Calculated properties

With r²SCAN+rVV10, we obtain for a free-standing (001) film of 6 cation layers cut from polar orthorhombic (Pca21) ZrO2 (polar axis c, 1×2 cell, with 2 × (OH⁻ added on the positive face and H⁺ added on the negative face), doped with 1 Y for Zr and 1 interstitial H per 53 Å² cell, dopants in the outermost cation layer at the polarization's negative face) (remark: not checked against measurements; sensitive to the arrangement of H) a dopant-induced shift in the vacuum-level step ΔE_vac (P+ surface minus P− surface) of 0.01 eV.
With PBEsol on r²SCAN+rVV10 geometries, we obtain for a shorted capacitor of polar (Pca21) Hf0.5Zr0.5O2 (001) between Ag(111) electrodes (8 cation planes thick, ordered alloy, fcc Ag strained to fit the film, abrupt single-domain model, polarization counted from cubic fluorite, polarized from bottom to top, with one O moved from the film's outermost layer into the electrode at the bottom interface, one per 79 Å², neutral cell) (remark: the same calculation in r2SCAN+rVV10 missed its lab check) a total-energy change for uptake of that oxygen atom by the electrode of 3.08 eV.
With GGA-PBEsol, we obtain for rutile TiO2 with 2 In for Ti and 2 interstitial H in 8 formula units (lowest arrangement found, stress-free, space group Pm, the ideal rutile cell's axes a ≤ b) (remark: the same calculation in PBEsol on the r2SCAN+rVV10 structure missed its lab check) a high-frequency dielectric constant along a of 6.05, an ε∞ along b of 6.28 and an optical permittivity ε∞ along c of 6.60.
With rev-vdW-DF2, we obtain for an ordered monolayer of the sulfonic acid C4H10O3S (R-SO3H → RSO3* + H*, R = butyl, H* on a surface anion) on bare SnO2(110) in the rutile structure (2.33 molecules per nm², 1 per cell) (remark: this kind of calculation missed its lab check; sensitive to the slab's thickness) a height of the monolayer's topmost atom above that of the uncoated surface, excluding hydrogen atoms of 3.0 Å.